TaRu₂P (Cmcm) by r2SCAN meta-GGA => Re ε_r at 633 nm wavelength 5.9, imaginary relative permittivity (2nk) at 633 nm 31